DFT results

Compound; Symmetry; System; measured; Functional; Remark; Result
pyrite-type PdN2; Pa-3; V substituting for Pd, 1 in 16; -; PBEsol+SOC; doubtful: the moment doesn't fit the electron count, so bands are partly filled on this k-mesh; "net spin moment of the cell 2.419 μB; largest spin moment on one atom 2.022 μB; largest orbital moment on one atom, in size 0.033 μB"
tetragonal MgSc₃Pd₁₂; P4/mmm, #123; neutral vacancy on the Pd sublattice (site 4 of 5), supercell size: 32 atoms, reference: pure elements; -; SOGGA; doubtful: it includes the strain energy of another functional's geometry; defect formation energy 2.04 eV
orthorhombic carborundum (SiC); Amm2, #38; -; SiC (phase not stated): band gap = 3.0 eV (indirect, at low temperature); r2SCAN+rVV10; -; computed band gap 0.49 eV
Na2SnICl3; Amm2; -; -; DFT (PBEsol); -; mean distance from Cl to its 4 nearest neighbours 2.852 Å
Sn3S4Se2; P3m1; Sb substituting for Se (site 1 of 2), 12.5% Sb; -; DFT (LDA); doubtful; "net spin moment of the cell 0.229 μB; largest spin moment on one atom 0.056 μB"
(101) tetragonal RhPt₅Pd₄ surface; P4/mmm, #123; 10.9-Å-thick slab; -; N12; -; work function 4.74 eV
tetragonal BaIrGa₆; P4/mmm, #123; substitutional La on the Ba site, 1 in every 4 substituted; -; DFT (PBEsol); -; density of states within about 0.4 eV of the Fermi level 0.374 states/eV per atom
BaNiSi; P4/nmm; (100) surface, 4.0 Å film; -; MACE-MPA-0 (machine-learned potential); -; surface energy 0.63 J/m²
(010) monoclinic Rb₂ZrCl₄Br₂ surface; C2/m, #12; 14.5-Å-thick slab; -; HSEsol; -; ionization potential 7.82 eV
monoclinic Ra₂CaBi₂; Cc, #9; substitutional Cs on the Ra site (5-fold site), 1 in every 12 substituted; -; PET-MAD-S 1.6 (machine-learned potential); -; substitution energy 0.82 eV
cubic Sc₂Pd; Fd-3m, #227; substitutional Zr on the Sc site (14-fold site), 1 in every 16 substituted; -; hybrid DFT (HSE06); -; computed gap between filled and empty levels 0.000 eV
tetragonal YMn₂Si₂; I4/mmm, #139; substitutional Ga on the Si site, dopant: Ga, 10%; -; DFT (PBEsol); -; "density of states within about 0.4 eV of the Fermi level 0.641 states/eV per atom; spin polarisation near the Fermi level -9.38 %; net spin moment of the cell 17.56 μB; largest spin moment on one atom 1.923 μB"